Simulation summary

Q: What does r²SCAN+rVV10 give for C₂₂H₂₇Cl₂NSn (C2)?
A: The chlorine electric field gradient (V_zz) is 10.1 ×10²¹ V/m², the EFG asymmetry parameter η at the Cl site is 0.13, the Cl NQCC (absolute value) is 19.9 MHz and the maximum chlorine nuclear quadrupole resonance (NQR) frequency is 9.99 MHz.

Task: estimate the r2SCAN result for Nb₁₀Ge₆S (P3̄1m).
Answer: interband part of Im ε(ω) at a photon energy of 3 eV 16 and interband part of Im ε(ω) at a photon energy of 5 eV 13

Q: What does r²SCAN+rVV10 give for Mg₂GeI₆ (P3̄1m)?
A: The density of states effective mass for electrons is 2.2 m0, the effective density of states in the conduction band at room temperature is 8.1e+19 cm^-3, the splitting between the lowest and second-lowest conduction bands is 0.00 eV, the hole mass is 1.4 m0, the density-of-states mass m_d* for holes is 2.4 m0 and the valence-band effective DOS at room temperature is 9.3e+19 cm^-3.

Task: estimate the r²SCAN+rVV10 shifted to the HSE06 gap result for C₂H₁₂Cl₆N₆Sn (C2/c).
Answer: direct absorption onset at α = 1 μm⁻¹ 4.76 eV, calculated absorption onset relative to the band gap 0.63 eV, direct absorption onset at α = 10 μm⁻¹ 5.15 eV, α_dir(589 nm) 0.00 per μm and photovoltaic efficiency limit of a 0.5 μm film from direct optical transitions 0.0 %